Calculated properties

We ran DFT-r2SCAN on Si on C's site next to interstitial N in 4H-SiC in P63mc (4H polytype, charge +1, C1 symmetry, local vibrational mode: the 2nd highest of 5, in a phonon gap) (remark: its lab check passed, but had no case like this) and found that its isotope shift of the harmonic wavenumber (³⁰Si in place of ²⁸Si at the defect's Si) is -2.4 cm-1 and its isotope shift of the harmonic wavenumber (¹³C in place of ¹²C at a C 2.10 Å from the defect's Si) is -5.0 cm-1.
We ran r2SCAN-D4//ωB97X-D3(BJ) on the gas-phase dissociative electron attachment e⁻ + Sb(OH)(OiPr)2 → Sb(OH)(OiPr) + OiPr⁻ (remark: not checked against measurements) and found that its thermochemical threshold energy at 0 K is 1.54 eV.
When an In atom (neighbours O at 2.05, 2.13, 2.22, 2.23, 2.28 and 2.44 Å; nearest metal In at 3.20 Å; 2.62 Å from the defect) at interstitial H (charge +1; as a hydroxyl; nearest metals Zn at 2.4 Å, In at 2.5 Å, Zn at 2.5 Å, In at 2.6 Å and Zn at 3.0 Å) in amorphous In-Zn oxide (In:Zn = 1:3) is calculated with DFT-r2SCAN (remark: such values missed their lab check, which had only other elements; a learned potential made the glass), the quadrupole coupling C_Q of ¹¹⁵In is 272 MHz and the field-gradient asymmetry η is 0.69.
When an In atom (bonded to 6 O at 2.09 to 2.49 Å) in amorphous In-Ga-Zn oxide (In:Ga:Zn = 3:1:1) (defect-free, quenched sample 5) is calculated with HSE06 on r2SCAN geometries (remark: such values missed their lab check, which had only other elements; a learned potential made the glass), the quadrupole coupling C_Q of ¹¹⁵In is 255 MHz.